r2SCAN meta-GGA run on Hf6FeAs2 in P-62m finished: mean atoms-in-molecules (AIM) charge on Hf = 0.96 e, mean atoms-in-molecules (AIM) charge on Fe = -2.02 e, mean atoms-in-molecules (AIM) charge on As = -1.87 e
r2SCAN meta-GGA run on orthorhombic CuMnCrSe4 in Imma, No. 74 finished: magnetic moment at the Cu site = -0.16 Bohr magnetons, magnetic moment at the Mn site = 3.59 Bohr magnetons, magnetic moment at the Cr site = 2.87 Bohr magnetons
r2SCAN meta-GGA run on tetragonal Zr2Ga in I4/mcm, No. 140 finished: colour parameter L* = 75, a* coordinate in CIELAB color space = 1, CIELAB yellow-blue coordinate b* = -1, CIE 1976 a,b chroma = 2
r2SCAN meta-GGA run on V6NiRu in Pm-3 finished: electronic density of states at the Fermi level N(EF) = 0.69 per eV per atom
r2SCAN meta-GGA run on Cr5Rh6Sn in Immm finished: bulk resistivity times mean free path along the axis where the product is largest = 18.0 ×10⁻¹⁶ Ω m²
r2SCAN meta-GGA run on HfTiCu in P4/mmm finished: distance between the nearest titanium and copper atoms = 2.70 Å, distance between the nearest hafnium and copper atoms = 2.82 Å
r2SCAN meta-GGA run on rhombohedral Sc4Zr3TaN8 in R-3m, No. 166 finished: Drude plasma energy ħΩ_p = 5.74 eV, rms electron group velocity at EF = 7.52 ×10⁵ m/s, product of resistivity and mean free path = 11.8 ×10⁻¹⁶ Ω m², lowest Drude plasma frequency = 5.04 eV, largest intraband plasma frequency = 6.06 eV, ρλ product along the best axis = 10.7 ×10⁻¹⁶ Ω m²
r2SCAN+U+rVV10 run on hexagonal Cs3W2Cl9 in P6_3/mmc, No. 194 finished: total magnetic moment per atom = 0.00 μ_B/atom
r2SCAN meta-GGA run on bcc copper finished: Drude plasma energy ħΩ_p = 9.33 eV, rms electron group velocity at EF = 11.3 ×10⁵ m/s, product of resistivity and mean free path = 6.40 ×10⁻¹⁶ Ω m² [experiment: Cu (Fm-3m): plasma energy = 9.04 eV (unscreened Drude value)]
r2SCAN meta-GGA run on tetragonal Ti5SnSi2 in I4/mcm, No. 140 finished: 3p-projected electron count per Si site in the occupied bands = 3.1, Si 3p-band center vs. EF (occupied states) = -3.18 eV
r2SCAN meta-GGA run on Zr4Co4Si7 in I4/mmm finished: bare conduction-electron plasma energy Ep = 2.17 eV, minimum Drude plasma frequency over polarization directions = 1.69 eV, lowest-energy plasmon = 20.16 eV, solar absorptance of an opaque sample = 48 %, luminous transmittance T_lum for a 10 nm thin film = 28 %, energy width ΔE of the hyperbolic window = 0.00 eV
r2SCAN+U shifted to the HSE06 gap run on triclinic V4O7F5 in P1, No. 1 finished: calculated offset of the absorption onset above the band gap = 0.02 eV, direct absorption edge (α = 10 μm⁻¹) = 3.24 eV, α at 589 nm (direct transitions only) = 0.00 per μm, ideal solar cell efficiency for a 0.5 μm thick absorber with direct absorption only = 9.0 %
r2SCAN+rVV10 run on triclinic C14H26CoO6 in P-1, No. 2 finished: mean atoms-in-molecules (AIM) charge on Co = 1.46 e, mean atoms-in-molecules (AIM) charge on H = 0.08 e, mean atoms-in-molecules (AIM) charge on C = 0.28 e, mean atoms-in-molecules (AIM) charge on O = -1.21 e
HSE06 hybrid DFT run on FrGdPo2 in R-3m finished: calculated band gap Eg = 1.65 eV
r2SCAN+rVV10 run on tetragonal PmOI in P4/nmm, No. 129 finished: magnitude of the I quadrupole coupling constant = 91.5 MHz, highest nuclear quadrupole resonance frequency of iodine = 27.4 MHz
r2SCAN+U run on MnGa2MoO6 in C2/c finished: hydrostatic pressure coefficient of the energy gap = -16.1 meV/GPa, calculated V(dE_g/dV) = 2.72 eV, calculated change in the smallest direct energy gap per unit volumetric strain = 2.48 eV, slope of ln(magnetic moment) vs. ln(volume) = 0.18, bulk modulus under hydrostatic loading = 169 GPa
r2SCAN+rVV10 run on K2SrInCl5 in Cmc21 finished: enthalpy of formation = -2.14 eV atom⁻¹
r2SCAN meta-GGA run on cubic HfZrMo4 in F-43m, No. 216 finished: Drude plasma energy ħΩ_p = 5.11 eV, rms electron group velocity at EF = 6.06 ×10⁵ m/s, product of resistivity and mean free path = 12.1 ×10⁻¹⁶ Ω m²
r2SCAN meta-GGA run on hexagonal La2CuGe3 in P-6m2, No. 187 finished: energy width ΔE of the hyperbolic window = 0.19 eV, average interband ε₂ between 800 and 2500 nm = 26
r2SCAN meta-GGA run on orthorhombic EuIrGa2 in Cmcm, No. 63 finished: Js = 1.01 T, spin polarization at EF = 46 %
r2SCAN meta-GGA run on tetragonal Ir8Pd in I4/mmm, No. 139 finished: ε″ (interband, 3 eV) = 17, ε″ (interband, 5 eV) = 5.8
r2SCAN meta-GGA run on tetragonal Sc2WFe5B2 in P4/mbm, No. 127 finished: mean Bader atomic volume of scandium = 10.0 Å3, mean Bader atomic volume of tungsten = 17.8 Å3, mean Bader atomic volume of iron = 12.9 Å3, mean Bader atomic volume of boron = 10.0 Å3
r2SCAN+rVV10 run on rhombohedral Cs3NpPu3Te8 in R-3m, No. 166 finished: electric field gradient Vzz at Cs = -8.78 ×10²¹ V/m², EFG asymmetry parameter η at the Cs site = 0.48, magnitude of the Cs quadrupole coupling constant = 0.728 MHz, highest nuclear quadrupole resonance frequency of cesium = 0.152 MHz
r2SCAN meta-GGA run on LaY5Mg6 in Cmmm finished: total magnetic moment per atom = 0.01 μ_B/atom
HSE06 hybrid DFT run on tetragonal FrClF3 in I4/mmm, No. 139 finished: calculated direct gap Eg^dir = 4.66 eV, calculated band gap with SOC = 4.63 eV, calculated minimum direct band gap with spin-orbit coupling = 4.64 eV
r2SCAN meta-GGA run on orthorhombic Ag2AuBi in Cmcm, No. 63 finished: real relative permittivity (n² − k²) at 633 nm = -12, dielectric loss factor ε″ at 633 nm wavelength = 27
r2SCAN meta-GGA run on Mg3Pd4Zn4 in I4/mmm finished: colour parameter L* = 86, a* coordinate in CIELAB color space = 3, CIELAB yellow-blue coordinate b* = 15, CIE 1976 a,b chroma = 16
r2SCAN meta-GGA run on tetragonal PrCo2Ge2 in I4/mmm, No. 139 finished: 5d-projected electron count per Pr site in the occupied bands = 2.3, Pr 5d-band center vs. EF (occupied states) = -2.62 eV, 3d-projected electron count per Co site in the occupied bands = 7.9, Co 3d-band center vs. EF (occupied states) = -1.94 eV, 4s-projected electron count per Ge site in the occupied bands = 1.4, Ge 4s-band center vs. EF (occupied states) = -9.17 eV
r2SCAN+rVV10 run on monoclinic C3H8N4O2S in P2_1/c, No. 14 finished: effective electron mass at 2° to the c direction = 3.9 m₀, effective electron mass in the b direction = 9.9 m₀, me* (2° from a*) = 20 m₀
r2SCAN meta-GGA run on tetragonal Ba2PdGa3Al4 in P-4m2, No. 115 finished: bare conduction-electron plasma energy Ep = 3.79 eV, minimum Drude plasma frequency over polarization directions = 2.81 eV, lowest-energy plasmon = 12.03 eV, solar absorptance of an opaque sample = 41 %, luminous transmittance T_lum for a 10 nm thin film = 18 %, energy width ΔE of the hyperbolic window = 0.00 eV
r2SCAN meta-GGA run on orthorhombic TiIr6Zn5 in Cmmm, No. 65 finished: DOS at EF with SOC = 0.39 per eV per atom, cohesive energy Ec including the spin-orbit interaction = 4.58 eV atom⁻¹
r2SCAN meta-GGA run on Ca3Ce2NpN6 in C2/m finished: energy above the ground-state hull = 0.0 meV atom⁻¹, cohesive energy per atom = 5.46 eV atom⁻¹, mass per unit volume = 6.41 g cm⁻³, SOC-corrected formation energy = -1.530 eV atom⁻¹